DFT results

orthorhombic HfO2 (Pca21, No. 29) with 12.5% of its cations replaced by Y, one (001) cation plane being filled before the adjacent one is started, and 3.12% of its O sites left vacant to balance the charge, variable-cell relaxation to zero stress, Hf28Y4O62 supercell
functional: r2SCAN+rVV10
remark: a more distorted form of the stress-free polar phase is lower
effective coordination number of Y: 6.3
average length of bonds to Y: 2.260 Å
effective coordination number of Hf: 6.6
average length of bonds to Hf: 2.129 Å
effective coordination number of O: 3.4
average length of bonds to O: 2.140 Å

non-polar orthorhombic (Pbcn) HfO2 with Y on 3.12% of the cation sites and Nb on 3.12% of the cation sites, stress-free, one quasi-random Hf30YNbO64 cell
functional: r2SCAN+rVV10
effective coordination number of Y: 5.8
average length of bonds to Y: 2.223 Å
effective coordination number of Hf: 5.8
average length of bonds to Hf: 2.080 Å
effective coordination number of Nb: 5.6
average length of bonds to Nb: 1.986 Å

Y/F co-substituted rutile TiO2 (2 Ti-site Y and 2 O-site F per 8 f.u.), most stable arrangement identified, P1 cell fully relaxed at 0 GPa
functional: r2SCAN+rVV10
remark: not checked against measurements; the rutile cell is partly reconstructed
effective coordination number of Y: 6.2
maximum displacement of yttrium atoms from their ideal sites: 0.47 Å
maximum displacement of oxygen atoms from their ideal sites: 0.61 Å
maximum displacement of fluorine atoms from their ideal sites: 0.45 Å

yttrium-doped Hf0.5Zr0.5O2 in the polar Pca2_1 phase, Y on 12.5% of cation sites with compensating V_O on 3.12% of O sites, (111)-oriented film at +2% biaxial strain, single Hf14Zr14Y4O62 special quasirandom structure
functional: r2SCAN+rVV10
remark: the polar phase is strongly distorted
effective coordination number of Y: 6.6
average length of bonds to Y: 2.296 Å
effective coordination number of Hf: 6.5
average length of bonds to Hf: 2.133 Å
effective coordination number of Zr: 6.4
average length of bonds to Zr: 2.147 Å

P42/nmc-phase ZrO2 whose cation sites are 6.25% Y and whose O sites are 1.56% vacant, the vacancies compensating the dopant, epitaxially strained to the (111) plane of the polar phase at +2% biaxial strain, in its own lowest-energy orientation, single Zr30Y2O63 SQS
functional: r2SCAN+rVV10
remark: the tetragonal cell is distorted, and is tetragonal only on average
effective coordination number of Y: 7.6
average length of bonds to Y: 2.327 Å
effective coordination number of Zr: 6.4
average length of bonds to Zr: 2.148 Å
effective coordination number of O: 3.3
average length of bonds to O: 2.157 Å

P42/nmc-phase HfO2 whose cation sites are 6.25% Y and whose O sites are 1.56% vacant, the vacancies compensating the dopant, epitaxially strained to the (001) plane of the polar phase at -3% biaxial strain, in its own lowest-energy orientation, single Hf30Y2O63 SQS
functional: r2SCAN+rVV10
effective coordination number of Y: 7.6
average length of bonds to Y: 2.290 Å
effective coordination number of Hf: 6.7
average length of bonds to Hf: 2.125 Å
effective coordination number of O: 3.4
average length of bonds to O: 2.133 Å

polar orthorhombic (Pca21) HfO2 with Y on 6.25% of the cation sites and Nb on 6.25% of the cation sites, (001) film at -2% biaxial strain, one quasi-random Hf28Y2Nb2O64 cell
functional: r2SCAN+rVV10
effective coordination number of Y: 6.8
average length of bonds to Y: 2.235 Å
effective coordination number of Hf: 6.8
average length of bonds to Hf: 2.116 Å
effective coordination number of Nb: 6.6
average length of bonds to Nb: 2.034 Å

Y,Ta co-doped antipolar orthorhombic Pbca HfO2 with 3.12% Y and 3.12% Ta on the cation sites, fully relaxed, single Hf30YTaO64 SQS
functional: r2SCAN+rVV10
effective coordination number of Y: 6.9
average length of bonds to Y: 2.259 Å
effective coordination number of Hf: 6.8
average length of bonds to Hf: 2.134 Å
effective coordination number of Ta: 6.7
average length of bonds to Ta: 2.050 Å